Q: What does optB88-vdW give for AlGa<sub>2</sub>N<sub>3</sub> [Fmm2, No. 42]?
A: The heat of formation is -0.70 eV atom⁻¹.

Q: What does r²SCAN+rVV10 give for Co<sub>2</sub>PdNi [Pmmm, No. 47] (remark: doubtful: it includes the strain energy of another functional's geometry)?
A: The heat of formation is 0.04 eV atom⁻¹.

Q: What does DFT-LDA give for ScB3N4 [Pmm2]?
A: The heat of formation is -0.92 eV atom⁻¹.

Q: What does PBE+U give for beta-Gd<sub>2</sub>B<sub>4</sub>O<sub>9</sub>?
A: The heat of formation is -3.26 eV atom⁻¹.